orthorhombic PbTiSiO5 (Fmmm) by r2SCAN -> volume 14.4 Å³ per atom